First-principles data

## V_O complex with 2 N replacing 2 neighboring O, near the a-SiO2/a-InGaZnO4 interface, 1.3 Å into the amorphous InGaZnO4 from interface 1
DFT-HSE06 results
remark: one site in one model; one charge is only metastable; this method missed its lab check
(0/-1) charge transition level above the a-InGaZnO4 VBM: 3.84 eV

## O vacancy near the amorphous Al2O3/amorphous InGaZnO4 interface, 2.4 Å into the amorphous InGaZnO4 from interface 1
TASK results
remark: one site in one model; a metastable level in HSE06; the glass itself may hold the carrier; a nearby site is lower; a lower state of another sort isn't counted; a lower structure may be missing; the same calculation in HSE06 missed its lab check
(+2/+1) charge transition level above the a-InGaZnO4 VBM: 2.25 eV